Computed values

alpha-aluminium oxide (R-3c), Ni in an interstitial position, spin magnetic moments of 2 and 1 μB in charge states +2 and +1, respectively; HSE06; offset ΔQ of the potential energy curve minima for charge states +2 and +1 1.43 amu^½ Å; maximum atomic displacement between charge states +2 and +1 0.16 Å
hexagonal lanthanum(III) oxide, Ti on the La site, spin magnetic moments of 1 and 0 μB in charge states 0 and -1, respectively, metastable in charge state 0; HISS (remark: the spin is unsure; a lower electronic state was found); offset ΔQ of the potential energy curve minima for charge states 0 and -1 7.05 amu^½ Å; maximum atomic displacement between charge states 0 and -1 0.68 Å
interstitial O near the interface of amorphous Al2O3 on amorphous InGa3Zn2O8, 4.4 Å into the amorphous InGa3Zn2O8 from interface 1, bonded to 1 In + 2 O at charge +2, bonded to 1 Ga + 1 In + 1 Zn at charge -2; HSE06 (remark: one site in one model; its depth differs with its charge; this method missed its lab check; includes rebonding); total mass-weighted displacement, +2/+1 13.4 amu^½ Å
anatase titania, N on the O site, spin magnetic moments of 1 and 0 μB in charge states +2 and +1, respectively, metastable in charge state +2; HSE06 (remark: one charge is never the lowest (negative U)); offset ΔQ of the potential energy curve minima for charge states +2 and +1 2.95 amu^½ Å; maximum atomic displacement between charge states +2 and +1 0.26 Å
diamond (carbon), substitutional Mn atom, spin magnetic moments of 1 and 0 μB in charge states 0 and -1, respectively; HISS; offset ΔQ of the potential energy curve minima for charge states 0 and -1 0.16 amu^½ Å; maximum atomic displacement between charge states 0 and -1 0.01 Å
rhombohedral lanthanum aluminum oxide (R-3c), Bi on the Al site, spin magnetic moments of 0 and 1 μB in charge states +2 and +1, respectively; DD-r²SCAN (remark: one charge is never the lowest (negative U)); offset ΔQ of the potential energy curve minima for charge states +2 and +1 1.53 amu^½ Å; maximum atomic displacement between charge states +2 and +1 0.10 Å
4H-SiC (P63mc), Ge on Si's site next to S on C's site, on the hexagonal site of C and the hexagonal site of Si, net spin 0 μB at charge +2 and 1 μB at charge +1; r2SCAN (remark: the pair isn't bound at some charges); offset ΔQ of the potential energy curve minima for charge states +2 and +1 1.29 amu^½ Å; maximum atomic displacement between charge states +2 and +1 0.20 Å
rutile stannic oxide (P4_2/mnm), Cd on the Sn site, spin magnetic moments of 1 and 0 μB in charge states -1 and -2, respectively; HISS; offset ΔQ of the potential energy curve minima for charge states -1 and -2 3.42 amu^½ Å; maximum atomic displacement between charge states -1 and -2 0.17 Å
gallium(III) nitride, Ga vacancy defect adjacent to Cd on the Ga site, spin magnetic moments of 0 and 1 μB in charge states 0 and -1, respectively, metastable in charge state -1; r2SCAN (remark: the same atoms are lower as another defect); offset ΔQ of the potential energy curve minima for charge states 0 and -1 2.90 amu^½ Å; maximum atomic displacement between charge states 0 and -1 0.20 Å
bixbyite In2O3 (Ia-3), interstitial F, net spin 2 μB at charge +1 and 1 μB at charge 0; HSE06 (remark: the same atoms are lower as another defect); offset ΔQ of the potential energy curve minima for charge states +1 and 0 2.98 amu^½ Å; maximum atomic displacement between charge states +1 and 0 0.18 Å
zinc(II) oxide, C on the O site, spin magnetic moments of 3 and 2 μB in charge states +1 and 0, respectively; HSE06 (remark: one charge is never the lowest (negative U)); offset ΔQ of the potential energy curve minima for charge states +1 and 0 3.22 amu^½ Å; maximum atomic displacement between charge states +1 and 0 0.17 Å
β-Si3N4 (P63/m), Si on N's site next to interstitial H, on the N site with 3 Si neighbours at a mean 1.74 Å, net spin 1 μB at charge -1 and 0 μB at charge -2, in a metastable form at charge -2; HSE06 (remark: one charge is never the lowest (negative U); the pair isn't bound at some charges); offset ΔQ of the potential energy curve minima for charge states -1 and -2 2.77 amu^½ Å; maximum atomic displacement between charge states -1 and -2 0.39 Å